Simulation summary

α-quartz SiO2(0001) with 9.7 geminal silanols per nm², band of the antisymmetric Si-O stretch of OH bonded to Si (mixed with the bend of OH bonded to Si; 2 modes per cell) at the reacting site before the step O-H* + HfCl4 → O-HfCl3* + HCl, 1.4 nm² cell
functional: rev-vdW-DF2
remark: not checked against measurements
infrared band strength per cell for out-of-plane polarisation: 1.7 km/mol